{"formula": "orthorhombic MnHfN₂", "sg": "Pna2₁", "case": "(110) facet", "xc": "r²SCAN", "work function φ [eV]": 3.7}